Compound, Space group, System, Functional, Result
Ba3CuPd3, "C2/m, monoclinic", -, DFT-r2SCAN, a 11.77 angstrom; lattice parameter b 4.440 angstrom; cell parameter along the c axis 15.95 angstrom; mass density 6.716 g/cc; mean distance to the closest neighbouring atom 2.877 angstrom; conventional unit cell angle β 109.3 degrees
In2N7Sc3Y2, "R3m, rhombohedral", "arsenic atom occupying a nitrogen lattice site (As_N) (site 3 of 7), substituted fraction x = 1/21", DFT-r2SCAN, a 3.351 angstrom; cell parameter along the c axis 56.44 angstrom; average distance from the dopant site to its 6 nearest neighbors 2.579 angstrom; relative variation of the volume per atom 3.323 %
In4Te2SeS, R3m, "Cl substituting for Te (site 2 of 2), 1 in 8", r²SCAN+D3(BJ), a 4.127 angstrom; cell parameter along the c axis 51.20 angstrom; average distance from the dopant site to its 3 nearest neighbors 2.738 angstrom; relative variation of the volume per atom -0.752 %
K2OsBr6, C2/m, -, DFT-HSE06, a 12.59 angstrom; lattice parameter b 7.575 angstrom; cell parameter along the c axis 7.720 angstrom; mass density 4.233 g/cc; mean distance to the closest neighbouring atom 2.695 angstrom; conventional unit cell angle β 127.2 degrees
ordered GaP0.75Sb0.25, "P1, triclinic", "arsenic atom occupying an antimony lattice site (As_Sb), substituted fraction x = 1/4", DFT-r2SCAN, a 3.951 angstrom; lattice parameter b 6.845 angstrom; cell parameter along the c axis 6.851 angstrom; average distance from the dopant site to its 4 nearest neighbors 2.435 angstrom; relative variation of the volume per atom -1.570 %
NiAs-type MgTe, P63/mmc, "Ta substituting for Mg, 1 in 36", DFT-HSE06, a 4.202 angstrom; cell parameter along the c axis 6.809 angstrom; average distance from the dopant site to its 6 nearest neighbors 2.921 angstrom; relative variation of the volume per atom -0.246 %
Ge2Ir2TaV, "Pm, monoclinic", -, DFT-HSE06, a 8.306 angstrom; lattice parameter b 4.161 angstrom; cell parameter along the c axis 12.46 angstrom
HfTiCu, I4mm, -, DFT-r2SCAN, a 3.057 angstrom; cell parameter along the c axis 10.82 angstrom; mass density 9.524 g/cc; mean distance to the closest neighbouring atom 2.725 angstrom; shortest nearest-neighbor distance 2.655 angstrom
AsHfMo, "P31m, trigonal", -, DFT-r2SCAN, a 7.087 angstrom; cell parameter along the c axis 3.475 angstrom
CdIn2O4, "I41/amd, tetragonal", "nickel atom occupying a cadmium lattice site (Ni_Cd), substituted fraction x = 1/4", DFT-r2SCAN, a 6.474 angstrom; cell parameter along the c axis 9.085 angstrom; average distance from the dopant site to its 4 nearest neighbors 2.030 angstrom; relative variation of the volume per atom -2.235 %
As5GeSc8, "I-4, tetragonal", -, DFT-r2SCAN, a 8.177 angstrom; cell parameter along the c axis 8.160 angstrom
GeLa2Ni2Si, "P4mm, tetragonal", "zinc atom occupying a silicon lattice site (Zn_Si), substituted fraction x = 1/4", DFT-r2SCAN, a 4.225 angstrom; cell parameter along the c axis 6.964 angstrom; average distance from the dopant site to its 4 nearest neighbors 2.535 angstrom; relative variation of the volume per atom 0.851 %
F6K2LiNi, "Fm-3m, cubic", "strontium atom occupying a potassium lattice site (Sr_K), substituted fraction x = 1/6", DFT-PBEsol, a 7.877 angstrom; average distance from the dopant site to its 12 nearest neighbors 2.696 angstrom; relative variation of the volume per atom 0.115 %
ilmenite-type CdO3Sn, -, "germanium atom occupying an oxygen lattice site (Ge_O), substituted fraction x = 1/24", DFT-r2SCAN, a 5.596 angstrom; cell parameter along the c axis 15.23 angstrom; average distance from the dopant site to its 3 nearest neighbors 2.317 angstrom; relative variation of the volume per atom 4.840 %
Ca2Pd4Ge3Si, C222, "Hf substituting for Ca, 1 in 6", DFT-r2SCAN, a 5.907 angstrom; lattice parameter b 5.974 angstrom; cell parameter along the c axis 10.25 angstrom; average distance from the dopant site to its 16 nearest neighbors 3.229 angstrom; relative variation of the volume per atom -1.706 %
InS, Pnnm, "Ge substituting for S, 1 in 16", DFT-r2SCAN, a 4.990 angstrom; lattice parameter b 10.53 angstrom; cell parameter along the c axis 3.979 angstrom; average distance from the dopant site to its 3 nearest neighbors 2.500 angstrom; relative variation of the volume per atom 5.159 %